Simulation summary

SiFI3* → SiFI2* + I* on the Si-terminated Mo5Si3(110) surface; harmonic transition-state theory on r2SCAN+rVV10//rev-vdW-DF2 (remark: the same calculation in rev-vdW-DF2 missed its lab check on barriers); decadic logarithm of the forward rate coefficient in s⁻¹ at 200 °C 10.3; decadic logarithm of the forward rate coefficient in s⁻¹ at 300 °C 10.7; decadic logarithm of the forward rate coefficient in s⁻¹ at 400 °C 10.9; log10(k$_{rev}$/s⁻¹) at 300 °C, per site at unit coverages -6.9; log10 of the reaction probability per incident gas molecule at 300 °C -0.4
surface reaction of adsorbed SiH$_4$ with adsorbed Cl, giving adsorbed SiH$_3$ and HCl, on Si-terminated tetragonal WSi$_2$(112) carrying 8.0 pre-adsorbed Cl per nm², 1.24 nm² surface supercell; harmonic transition-state theory on optB88-vdW//rev-vdW-DF2 (remark: the same calculation in rev-vdW-DF2 missed its lab check on clean surfaces' barriers; the surface itself rearranges; the layer rearranges into a lower form than its reference; the layer has a lower arrangement that the search missed; the barrier may be too high, as the path starts above the reactants' lowest state; the layer rearranges into a higher form than its reference, and a lower one may exist; may include a further rebuilding of the surface); 200 °C forward rate constant per site at unit coverages, log10(k/s⁻¹) -12.0; 300 °C forward rate constant per site at unit coverages, log10(k/s⁻¹) -7.9; 400 °C forward rate constant per site at unit coverages, log10(k/s⁻¹) -5.0
the reaction Ni(iPr-amd)2* → Ni(CH3CH(CH3)NC(CH2)NCH(CH3)CH3)(iPr-amd)* + H* on Ni/Si-terminated NiSi(111) precovered with 3.9 Cl per nm², 1.54 nm² cell, iPr-amd: N,N'-diisopropylacetamidinate; harmonic transition-state theory on rev-vdW-DF2 (remark: this method missed its lab check on clean surfaces' barriers; the surface itself rearranges; the layer rearranges into a higher form than its reference, and a lower one may exist; an adsorbed state may be short-lived; the saddle has no imaginary mode on a rigid slab; the search may have missed a lower arrangement of the layer; may be too fast, as any rise to the separated fragments isn't counted); decadic logarithm of the forward rate coefficient in s⁻¹ at 200 °C -1.8; decadic logarithm of the forward rate coefficient in s⁻¹ at 300 °C 0.6; decadic logarithm of the forward rate coefficient in s⁻¹ at 400 °C 2.4
SiH$_2$I$_2$* → SiHI$_2$* + H* step on Si-terminated NiSi$_2$(111) at a CO precoverage of 7.8 nm⁻², 1.15 nm² surface supercell; harmonic transition-state theory on optB88-vdW//rev-vdW-DF2 (remark: the same calculation in rev-vdW-DF2 missed its lab check on clean surfaces' barriers; the surface itself rearranges; the layer rearranges into a lower form than its reference; the layer has a lower arrangement that the search missed; counts from the reactant's rearranged layer; the top may be too high, as its layer is in a higher form than the reactant's; the layer is metastable); decadic logarithm of the forward rate coefficient in s⁻¹ at 200 °C 1.3; decadic logarithm of the forward rate coefficient in s⁻¹ at 300 °C 3.2; decadic logarithm of the forward rate coefficient in s⁻¹ at 400 °C 4.6
the reaction AlH(EtCp)* → Al(EtCp)* + H* on Al/Co-terminated CoAl(110); harmonic transition-state theory on RPBE//rev-vdW-DF2 (remark: an adsorbate's ring lies on the surface, and has nearly left its metal); decadic logarithm of the forward rate coefficient in s⁻¹ at 200 °C 12.8; decadic logarithm of the forward rate coefficient in s⁻¹ at 300 °C 12.8; decadic logarithm of the forward rate coefficient in s⁻¹ at 400 °C 12.9
reaction acac* → CH3CCHC(CH3)O* + O* on Al/Cu-terminated θ-CuAl2(101), acac: acetylacetonate; harmonic transition-state theory on rev-vdW-DF2 (remark: this method missed its lab check on barriers); decadic logarithm of the forward rate coefficient in s⁻¹ at 200 °C 7.7; decadic logarithm of the forward rate coefficient in s⁻¹ at 300 °C 8.3; decadic logarithm of the forward rate coefficient in s⁻¹ at 400 °C 8.8
the reaction AlCl3* → AlCl2* + Cl* on Al/Ni-terminated NiAl(110) precovered with 22.4 Ni per nm², 0.94 nm² cell; harmonic transition-state theory on rev-vdW-DF2 (remark: this method missed its lab check on clean surfaces' barriers; the surface itself rearranges; the program warned about an electronic state; the layer rearranges into a higher form than its reference, and a lower one may exist; may be too fast, as any rise to the separated fragments isn't counted); decadic logarithm of the forward rate coefficient in s⁻¹ at 200 °C 10.5; decadic logarithm of the forward rate coefficient in s⁻¹ at 300 °C 10.9; decadic logarithm of the forward rate coefficient in s⁻¹ at 400 °C 11.2
the reaction MoH2Cp2* → MoH2(Cp)* + (Cp)* on Mo(110); harmonic transition-state theory on optB88-vdW//rev-vdW-DF2 (remark: the same calculation in rev-vdW-DF2 missed its lab check on barriers; an adsorbate's ring lies on the surface, and has nearly left its metal; it probably has a faster way to split); decadic logarithm of the forward rate coefficient in s⁻¹ at 200 °C 10.4; decadic logarithm of the forward rate coefficient in s⁻¹ at 300 °C 10.9; decadic logarithm of the forward rate coefficient in s⁻¹ at 400 °C 11.3
reaction HfH(cyclo[CCHCHCHCH])CpCl* → HfH(cyclo[CCHCHCHCH])(Cp)* + Cl* on Hf/N-terminated HfN(100); harmonic transition-state theory on r2SCAN+rVV10//rev-vdW-DF2 (remark: the same calculation in rev-vdW-DF2 missed its lab check on barriers); decadic logarithm of the forward rate coefficient in s⁻¹ at 200 °C 10.0; decadic logarithm of the forward rate coefficient in s⁻¹ at 300 °C 10.4; decadic logarithm of the forward rate coefficient in s⁻¹ at 400 °C 10.7; log10(k$_{rev}$/s⁻¹) at 300 °C, per site at unit coverages 10.7
reaction SiCl$_4$* → SiCl$_3$* + Cl* on Si-terminated tetragonal MoSi$_2$(112) precovered with 4.0 N(CH$_3$)$_2$ per nm², 1.24 nm² surface supercell; harmonic transition-state theory on rev-vdW-DF2 (remark: this method missed its lab check on clean surfaces' barriers; the barrier may be too low, as DFT didn't follow the whole path; may be too fast, as any rise to the separated fragments isn't counted); decadic logarithm of the forward rate coefficient in s⁻¹ at 200 °C 4.1; decadic logarithm of the forward rate coefficient in s⁻¹ at 300 °C 5.7; decadic logarithm of the forward rate coefficient in s⁻¹ at 400 °C 6.9; log10 of the reactive uptake coefficient at 300 °C, excluding site blocking by the layer -7.2
reaction Ru(acac)2(CO)2* → Ru(acac)(CO)2* + acac* on Ru(10-11), acac: acetylacetonate; harmonic transition-state theory on RPBE//rev-vdW-DF2; decadic logarithm of the forward rate coefficient in s⁻¹ at 200 °C 12.1; decadic logarithm of the forward rate coefficient in s⁻¹ at 300 °C 12.2; decadic logarithm of the forward rate coefficient in s⁻¹ at 400 °C 12.3; log10(k$_{rev}$/s⁻¹) at 300 °C, per site at unit coverages -2.2; log10 of the reaction probability per incident gas molecule at 300 °C -6.8
reaction Zr(CH3)2Cp2* → Zr(CH3)2(Cp)* + (Cp)* on Si-terminated ZrSi2(021) (axes c < a < b); harmonic transition-state theory on RPBE//rev-vdW-DF2 (remark: the path may rise further; only an estimate, as no saddle converged); decadic logarithm of the forward rate coefficient in s⁻¹ at 200 °C -17.1; decadic logarithm of the forward rate coefficient in s⁻¹ at 300 °C -11.9; decadic logarithm of the forward rate coefficient in s⁻¹ at 400 °C -8.3; log10(k$_{rev}$/s⁻¹) at 300 °C, per site at unit coverages -10.9; log10 of the reaction probability per incident gas molecule at 300 °C -31.8
breakdown of CF$_3$C(O)$_2$CHC(CF$_3$)O already adsorbed on rhodium (100) into CHC(CF$_3$)O* and CF$_3$C(O)O*; harmonic transition-state theory on rev-vdW-DF2 (remark: this method missed its lab check on barriers); decadic logarithm of the forward rate coefficient in s⁻¹ at 200 °C 7.5; decadic logarithm of the forward rate coefficient in s⁻¹ at 300 °C 8.6; decadic logarithm of the forward rate coefficient in s⁻¹ at 400 °C 9.3; log10(k$_{rev}$/s⁻¹) at 300 °C, per site at unit coverages -1.4
reaction Ti(CH3C(CH3)O)* → Ti* + CH3C(CH3)O* on Si/Ti-terminated C54-TiSi2(131) (axes a < b < c); harmonic transition-state theory on RPBE//rev-vdW-DF2; decadic logarithm of the forward rate coefficient in s⁻¹ at 200 °C -3.8; decadic logarithm of the forward rate coefficient in s⁻¹ at 300 °C -0.9; decadic logarithm of the forward rate coefficient in s⁻¹ at 400 °C 1.1; log10(k$_{rev}$/s⁻¹) at 300 °C, per site at unit coverages 8.2
the reaction Al(C2H5)3* + ZrCl4* → Al(C2H5)3Cl* + ZrCl3* on Al-terminated D023-ZrAl3(110); harmonic transition-state theory on optB88-vdW//rev-vdW-DF2 (remark: the same calculation in rev-vdW-DF2 missed its lab check on barriers; further bonds break past the saddle); 200 °C forward rate constant per site at unit coverages, log10(k/s⁻¹) -1.1; 300 °C forward rate constant per site at unit coverages, log10(k/s⁻¹) 1.4; 400 °C forward rate constant per site at unit coverages, log10(k/s⁻¹) 3.2; log10(k$_{rev}$/s⁻¹) at 300 °C, per site at unit coverages 6.8
elementary step Ta(CH$_3$O)$_5$(NH)* → Ta(CH$_3$OH)(CH$_3$O)$_4$N* on the N termination of ε-TaN(10-11); harmonic transition-state theory on r2SCAN+rVV10//rev-vdW-DF2 (remark: the same calculation in rev-vdW-DF2 missed its lab check on barriers); decadic logarithm of the forward rate coefficient in s⁻¹ at 200 °C 1.2; decadic logarithm of the forward rate coefficient in s⁻¹ at 300 °C 3.3; decadic logarithm of the forward rate coefficient in s⁻¹ at 400 °C 4.8; log10(k$_{rev}$/s⁻¹) at 300 °C 9.5